DFT results

[r²SCAN+rVV10] C5H3Ag2N3O5 [P21/c]: energy separation ΔE to the next valence band = 0.00 eV